Simulation summary

compound; symmetry; system; method; substitution energy [eV]
MgPt3; No. 65; lithium-for-magnesium substitution (LiMg), substituted fraction x = 1/8; r2SCAN+rVV10; 0.47
delafossite AgInO2; -; hafnium-for-indium substitution (HfIn), substituted fraction x = 1/7; DFT-PBEsol; -4.56